Simulation summary

compound & symmetry & method & result \\
\hline
AuSb₂S₂ & P2₁/m & HSE06 with spin–orbit coupling & undoped conductivity over relaxation time (300 K) 130 ×10¹⁸ per Ω m s; undoped conductivity over relaxation time (600 K) 130 ×10¹⁸ per Ω m s; undoped conductivity over relaxation time (900 K) 130 ×10¹⁸ per Ω m s \\
3R-MoTe₂ & R3m & HSE06 with spin–orbit coupling & undoped conductivity over relaxation time (600 K) 0.00015 ×10¹⁸ per Ω m s; undoped conductivity over relaxation time (900 K) 0.013 ×10¹⁸ per Ω m s \\